Simulation summary

| Formula | Space group | Theory | Remark | Formation enthalpy [eV/atom] | experiment |
|---|---|---|---|---|---|
| MoTiTe4 | P-3m1 | DFT (PBE) | doubtful: it includes the strain energy of another functional's geometry | -0.34 | - |
| Br3 K1 Na1 | R-3c, rhombohedral | PBE+D4 | - | -1.38 | - |
| O4 Se1 Zn1 | Pnma, orthorhombic | DFT (PBE) | - | -0.90 | O4 Se1 Zn1 (phase not stated): formation enthalpy = -1.16 eV/atom |
| LiAg2O6 | P321 | SevenNet-0 (machine-learned potential) | doubtful: it relaxed to a cell whose proportions differ from the given one's by over 8% | 0.26 | - |
| Ni5Ge3 | Cmmm | MACE-MPA-0 (machine-learned potential) | - | -0.25 | - |
| AuCu3In4 | P3m1 | DFT (PBEsol) | - | 0.13 | - |
| antiperovskite MgCCo₃ | - | DFT (PBEsol) | - | -0.12 | - |
| Pt1 Ta1 Te4 | P2/m, monoclinic | PBE+D3(BJ) | - | -0.21 | - |